When Mg6BeSe3Te4 (space group R3m) is calculated with PET-MAD-S 1.6 (machine-learned potential), the formation enthalpy is -1.12 eV per atom.

We ran MACE-MPA-0 (machine-learned potential) on TiHfMoSi6 (space group P2) and found that its formation enthalpy is -0.48 eV per atom.

We ran PET-OMat-S (machine-learned potential) on Hg3SSe2 (space group I-4m2) and found that its formation enthalpy is -0.17 eV per atom.

When MgHfZn2 (space group Fm-3m) is calculated with HSE06, the formation enthalpy is -0.11 eV per atom.

We ran HSE06 on Na2MoOF5 (space group I4mm) and found that its formation enthalpy is -2.61 eV per atom.

When pentacopper silicide (space group P-62m) is calculated with r2SCAN+D3(BJ) (remark: doubtful: it includes the strain energy of another functional's geometry), the formation enthalpy is -0.06 eV per atom.

When AgSiAs (space group R3m) is calculated with r²SCAN, the formation enthalpy is 0.05 eV per atom.

We ran PBEsol on Na2CuRhCl6 (space group R3) and found that its formation enthalpy is -1.10 eV per atom.